tetragonal Ag2WS4 (silver tungsten sulfide) [P-42m], at 300 K / r2SCAN+rVV10 / lattice contribution to the thermal conductivity along a within one grain of size 100 nm: 1.9 W/m·K / κL along b in a single 100 nm grain: 1.9 W/m·K / c-axis lattice thermal conductivity of a single 100 nm grain: 0.64 W/m·K